compound; space group; functional; longitudinal modulus used as AMSET input [GPa]
rhombohedral AlSiTe; R-3m; strained cells' stresses (r2SCAN+rVV10); 64